Task: estimate the LAK on r2SCAN geometries result for a Zn atom (bonded to 4 O at 1.87 to 2.14 Å) in low-density non-crystalline InGaZnO₄ (mass density 4.75 g/cm³) (defect-free, melt-quenched sample 4) (remark: such values missed their lab check; a learned potential made the glass).
Answer: ⁶⁷Zn quadrupole coupling constant (C_Q) 35.2 MHz